YAlCO (space group R-3m); HSE06 hybrid DFT; cell length a: 3.452 Å; lattice parameter c: 30.85 Å; ρ: 4.502 g/cm3; mean nearest-neighbor separation: 2.035 Å; shortest interatomic distance: 1.815 Å
Cs₂GeCl₄Br₂ (space group I4/mmm); AM05 (remark: doubtful); direction-averaged hole mass mh (harmonic mean): 1.592 m₀
RuRh4 (space group R-3m); HSE06 hybrid DFT; near-Fermi-level density of states (DOS, window half-width ≈ 0.2 eV): 0.872 states/eV per atom
ScMnCo2C (space group P2/m), Rh substituting for Co, 1 in 12; PET-OMat-S (machine-learned potential); energy of substitution: -0.26 eV
RhAgAuZn3 (space group I4/mmm); r2SCAN meta-GGA; compression modulus: 135 GPa
Ca₂Rh₂Zn (space group C2/c); HSE06 hybrid DFT; near-Fermi-level density of states (DOS, window half-width ≈ 0.2 eV): 0.364 states/eV per atom
Sc2CoGa (space group P4/mmm), Rh substituting for Co, 1 in 8; HSE06 hybrid DFT (remark: doubtful); energy of substitution: -1.25 eV
MgLaNi₂As₂(11-20) slab (space group P-3m1), 8.2-Å-thick slab; r2SCAN+rVV10; near-Fermi-level density of states (DOS, window half-width ≈ 0.2 eV): 0.614 states/eV per atom
K₂CuNbSe₄(100) slab (space group Fddd), 5.7-Å-thick slab; HSE06 hybrid DFT; computed energy gap: 1.28 eV
Sc₄Rh₂PdZn (space group R-3m), neutral antisite Rh on the Pd sublattice, 32-atom simulation cell, with respect to the elemental phases; HSE06 hybrid DFT (remark: doubtful: it includes the strain energy of another functional's geometry); defect formation energy: -0.49 eV
Nb₂WMoSe₈ (space group P-6m2), Ta replacing Nb, substitution level 1/6; rVV10; near-Fermi-level density of states (DOS, window half-width ≈ 0.4 eV): 0.434 states/eV per atom
Heusler Co₂MnGa (space group Fm-3m), Bi replacing Co, substitution level 1/16; r2SCAN meta-GGA; energy of substitution: 2.58 eV